DFT results

r2SCAN predicts that La2SbN (P4/nmm) has a formation energy per atom of -1.6 eV per atom. r2SCAN gives CdBe₂S₃ (#36) a formation energy per atom of -1.1 eV per atom. r2SCAN predicts that La₂Sn₃Bi₅ (#65) has a formation energy per atom of -0.4 eV per atom. r2SCAN predicts that NbFe10Co16Ni8Ga13 (Pmm2) has a formation energy per atom of -0.3 eV per atom. PBEsol gives Ba₂LaIn₄B₄N₄ (#187) a formation energy per atom of -0.9 eV per atom. r2SCAN gives Sc₂Al₂Si₂C₅ (#166) a formation energy per atom of -0.4 eV per atom. r2SCAN gives SrCaBN₂F (#160) a formation energy per atom of -2.0 eV per atom. r2SCAN predicts that CuGa₃As₂Se₂ (#115) has a formation energy per atom of -0.5 eV per atom.